First-principles data

Formula, Symmetry, Case, Method, Result
tetragonal TiIrRhSn, I-4m2, -, PBEsol+DMFT, long-time d-shell moment in the paramagnet (maximum over sites) 0.094 μB; largest equal-time local magnetic moment of any d shell 1.538 μB; m*/m_band 1.112
YCo2Ge2, I4/mmm, -, PBEsol+DMFT, long-time d-shell moment in the paramagnet (maximum over sites) 0.206 μB; largest equal-time local magnetic moment of any d shell 1.411 μB; m*/m_band 1.340
cubic Mn2CoAl, F-43m, -1% uniaxial strain along [001], PBEsol+DMFT, long-time d-shell moment in the paramagnet (maximum over sites) 3.153 μB; largest equal-time local magnetic moment of any d shell 3.411 μB
Nb2AsP, R3m, on the lattice of Hf2AsP, PBEsol+DMFT, long-time d-shell moment in the paramagnet (maximum over sites) 0.214 μB; largest equal-time local magnetic moment of any d shell 1.759 μB; m*/m_band 1.137
CoNi2Si6, P-3m1, -, PBEsol+DMFT, long-time d-shell moment in the paramagnet (maximum over sites) 0.032 μB; largest equal-time local magnetic moment of any d shell 1.272 μB; m*/m_band 1.057
FeGa, Pm-3m, on the lattice of FeAl, PBEsol+DMFT, long-time d-shell moment in the paramagnet (maximum over sites) 0.678 μB; largest equal-time local magnetic moment of any d shell 1.808 μB; m*/m_band 1.821
D022 VAl3, -, +6.75% shear strain between [100] and [001], PBEsol+DMFT, long-time d-shell moment in the paramagnet (maximum over sites) 0.146 μB; largest equal-time local magnetic moment of any d shell 1.849 μB; m*/m_band 1.255
tetragonal Fe6InSi, P4/mmm, -, PBEsol+DMFT, long-time d-shell moment in the paramagnet (maximum over sites) 2.420 μB; largest equal-time local magnetic moment of any d shell 2.659 μB
rhombohedral CdMn2TiO6, R3, on the lattice of CdMn2SnO6, PBEsol+DMFT, long-time d-shell moment in the paramagnet (maximum over sites) 4.816 μB; largest equal-time local magnetic moment of any d shell 4.834 μB
tetragonal K2MnCl4Br2, I4/mmm, +2.4% biaxial strain in the (001) plane, PBEsol+DMFT, long-time d-shell moment in the paramagnet (maximum over sites) 3.299 μB; largest equal-time local magnetic moment of any d shell 3.506 μB
VTa5Pt2, P-4m2, -, PBEsol+DMFT, long-time d-shell moment in the paramagnet (maximum over sites) 0.643 μB; largest equal-time local magnetic moment of any d shell 1.970 μB; m*/m_band 1.169
tetragonal La3RhZn2, P4/mmm, -, PBEsol+DMFT, long-time d-shell moment in the paramagnet (maximum over sites) 0.031 μB; largest equal-time local magnetic moment of any d shell 1.210 μB; m*/m_band 1.014